DFT (PBE) predicts that monoclinic AuRuV2O7 in C2 has a mean distance between the ruthenium site and the 6 closest atoms of 2.006 Å.